DFT results

Crystal	Symmetry	System	Method	Result
orthorhombic Ca1 In2 Ni1(001) slab	Cmcm	11.3-Å-thick slab	r²SCAN+rVV10	density of electronic states g(E) within roughly 0.2 eV on either side of the Fermi level 0.626 states/eV per atom
Pt4 Rh4 Ru1	-	(100)-cut slab, about 8 Å thick, orientation given in the ordered crystal's axes, with palladium in place of the outermost platinum	r2SCAN	density of electronic states g(E) within roughly 0.2 eV on either side of the Fermi level 1.395 states/eV per atom
tetragonal In3 N1 Sb2(100) slab	I-4m2	4.2-Å-thick slab	r2SCAN	density of electronic states g(E) within roughly 0.2 eV on either side of the Fermi level 0.189 states/eV per atom
tetragonal Ag1 Cu2 Y3(110) slab	P4/mmm	9.8-Å-thick slab	r2SCAN	density of electronic states g(E) within roughly 0.2 eV on either side of the Fermi level 0.793 states/eV per atom
tetragonal Ag1 Ga1 Sc2(110) slab	P4/mmm	9.3-Å-thick slab	r2SCAN	density of electronic states g(E) within roughly 0.2 eV on either side of the Fermi level 0.807 states/eV per atom
HfTi3Cu2	P4mm	-	r2SCAN	density of electronic states g(E) within roughly 0.2 eV on either side of the Fermi level 0.491 states/eV per atom
tetragonal Ca1 Ga3 Rh1(100) slab	I4mm	6.3-Å-thick slab	r2SCAN	density of electronic states g(E) within roughly 0.2 eV on either side of the Fermi level 0.615 states/eV per atom
Ir3 Ni1	-	(100)-cut slab, ~8 Å thick, outermost Ir replaced by Pt	LDA	density of electronic states g(E) within roughly 0.2 eV on either side of the Fermi level 1.334 states/eV per atom; largest local spin magnetic moment μ<sub>spin</sub> 0.002 Bohr magnetons